We ran PBEsol (partly with r2SCAN force constants) + T-matrix and Boltzmann transport on a vacant N lattice site in wurtzite aluminum nitride (q = +3, w/o free-carrier scattering, directional avg.) (remark: the same calculation in r2SCAN missed its lab check on dopants that give free carriers; the defect's scattering is probably a little low; a lower structure may have been missed; this charge state may not be the stable one) and found that its n_defect for a 10% reduction in κL at 300 K is 4.1e+18 per cm³ and its n_defect for a 50% reduction in κL at 300 K is 5.8e+19 per cm³. When tetragonal (P42/nmc) HfO2 with Al on 12.5% of the cation sites, Si on 6.25% of the cation sites and compensating vacancies on 3.12% of the O sites (stress-free, one quasi-random Hf26Al4Si2O62 cell) is calculated with PBEsol (remark: not checked against measurements; the tetragonal cell is distorted, and is tetragonal only on average), the short lattice constant of the pseudocubic cell is 4.993 Å, the intermediate axis length of the pseudocubic unit cell is 5.011 Å and the longest pseudocubic lattice constant is 5.179 Å.